Simulation summary

ordered Ta0.6Nb0.4C(010) slab (Immm), slab thickness = 6.7 Å / r²SCAN (remark: doubtful) / DOS within ~0.2 eV of E_F 0.286 states/eV per atom
Y6Al2O (Fm-3m), (111) surface, 16.4 Å film / HISS / DOS within ~0.2 eV of E_F 0.819 states/eV per atom
IrRh2In4(10-11) slab (R-3m), slab thickness = 7.7 Å / SCAN+rVV10 / DOS within ~0.2 eV of E_F 0.593 states/eV per atom
Ba2RhPdGa (P4/nmm), (100) surface, 8.9 Å film / r2SCAN+SOC / DOS within ~0.2 eV of E_F 0.533 states/eV per atom
ZrMoS2Te2 (Cm), sheet, 2 monolayers / HISS / DOS within ~0.2 eV of E_F 0.349 states/eV per atom
Ta2Mo(110) slab (I4/mmm), slab thickness = 9.1 Å / r2SCAN+SOC / DOS within ~0.2 eV of E_F 0.792 states/eV per atom
ordered Hf2Sn0.5Ge0.5(101) slab (P4/mcc), slab thickness = 4.2 Å / HSE / DOS within ~0.2 eV of E_F 0.783 states/eV per atom
Ba3Pd4Zn4(001) slab (I-43m), slab thickness = 7.9 Å / DFT-LDA / DOS within ~0.2 eV of E_F 0.494 states/eV per atom
VMo3(010) slab (Immm), slab thickness = 6.5 Å / r²SCAN (remark: doubtful) / DOS within ~0.2 eV of E_F 1.079 states/eV per atom
CoPt3Ni2(010) slab (Cmmm), slab thickness = 11.4 Å / GAM / DOS within ~0.2 eV of E_F 1.309 states/eV per atom / spin polarization around the Fermi energy -69.54 % / max. atomic spin moment m_s 2.181 Bohr magnetons
HfZrSn(10-10) slab (P-62m), slab thickness = 20.0 Å / r²SCAN / DOS within ~0.2 eV of E_F 0.680 states/eV per atom
Pt3Sn2 (Pnma), (110) surface, 8.9 Å film / HISS / DOS within ~0.2 eV of E_F 0.348 states/eV per atom